DFT results

| Formula | Space group | Theory | Mixing enthalpy with respect to I-42d Ga2GeSe and I-42d Ga2SiSe [meV per atom] |
|---|---|---|---|
| Ga4SiGeSe2 | I-4 | r2SCAN+D3(BJ) | 0.201 |